The Hf–Sr complex (HfLa–SrLa) in hexagonal La2O3 [#164] (charge -2, on the O site with 4 La at 2.37 to 2.45 Å, atom: Hf with 6 O at 2.08 to 2.18 Å, part of the defect) was studied in PBEsol ΔSCF on r2SCAN geometries (remark: such values missed their lab check, which had only other elements; the frozen core may make Hf's shifts 10 to 20% too large; less sure, as charge may have moved towards the hole), where its core-level Hf 4f binding-energy shift (relative to Hf on La's site at charge +1) equals -0.64 eV.
Within r2SCAN+rVV10, a shorted capacitor of polar (Pca21) Hf0.5Zr0.5O2 (111) between Ru(0001) electrodes (6 cation planes thick, ordered alloy, hcp Ru strained to fit the film, abrupt single-domain model, polarization counted from cubic fluorite, with Al in place of the metal of the electrode's first plane at its top interface, polarized toward the top interface, at the interface that the polarization points toward) (remark: not checked against measurements) is found to have an areal density of contacts from the film's Hf to the electrode's Al of 11.0 per nm², a shortest length of contacts from the film's Hf to the electrode's Al of 3.04 Å and a mean length of contacts from the film's Hf to the electrode's Al of 3.23 Å.
Within r2SCAN with HSE06 band edges + a polaron self-interaction correction, Sr on Hf's site in HfZrO4 [Cmmm] (remark: the host's gap may be too narrow) is found to have a transition level above valence band (-1/-2) of 0.85 eV and a transition level below conduction band (-1/-2) of 4.44 eV.
Within rev-vdW-DF2, the decomposition of SiHCl3* to SiHCl2* + Cl* over silicon-terminated NbSi2(10-12) with preadsorbed bromine (6.5 atoms/nm²) (periodic surface cell of 1.53 square nanometres) (remark: not checked against measurements; the surface itself rearranges) is found to have a reaction energy (each species adsorbed separately) of 0.69 eV.